Computed values

We ran r²SCAN on a (112) slab of tetragonal BaZn₂Sn₂ (P4/nmm) (ZnSn-terminated, with Ba₂Zn₂Sn₂ beneath) and found that its E_vac − E_F is 3.69 eV. We ran r²SCAN on a (011) slab of orthorhombic BaMg₅Ag₂ (Immm) (terminated by a half-occupied layer of Ba, with Mg beneath) and found that its E_vac − E_F is 2.69 eV. We ran r2SCAN+rVV10 on a (001) slab of monoclinic BaPd₂Bi₂ (P2₁/m) (terminated by a half-occupied layer of Ba, with Pd beneath) and found that its E_vac − E_F is 1.82 eV. When the (100) surface of Nd2CdGe2 (P4/mbm) (ending in Cd over Ge) is calculated with r²SCAN, the E_vac − E_F is 4.07 eV. When a (100) slab of tetragonal La₂MgGa₇ (P-4m2) (LaGa₄-terminated, with LaMgGa₃ beneath) is calculated with r²SCAN, the E_vac − E_F is 3.87 eV. We ran r²SCAN on a (103) slab of tetragonal BaMn₂Ge₂ (I4/mmm) (Mn-terminated, with Ge beneath) and found that its E_vac − E_F is 3.38 eV. When a (001) slab of tetragonal LaPt₂Si₂ (P4/nmm) (La-terminated, with Pt beneath) is calculated with r²SCAN, the E_vac − E_F is 2.53 eV. We ran r²SCAN on the (110) surface of Cr3RhN (Pm-3m) (ending in half a plane of Cr over CrRhN) and found that its E_vac − E_F is 3.79 eV. We ran r²SCAN on a (100) slab of tetragonal Nb₂FeB₂ (P4/mbm) (terminated by a half-occupied layer of Fe, with B beneath) and found that its E_vac − E_F is 4.33 eV. We ran r²SCAN on a (201) slab of tetragonal Y₃ZrZn₄ (P4/mmm) (Zn-terminated, with Y, Zn, Y, Zn and Zr beneath) and found that its E_vac − E_F is 3.67 eV. When a (001) slab of tetragonal molybdenum borosilicide (I4/mcm) (terminated by a half-occupied layer of Si, with 2 Mo beneath) is calculated with r²SCAN, the E_vac − E_F is 4.49 eV. When a (20-1) slab of monoclinic Sc₃FeSi₃ (C2/m) (Sc-terminated, with Sc₂Si beneath) is calculated with r²SCAN, the E_vac − E_F is 3.00 eV.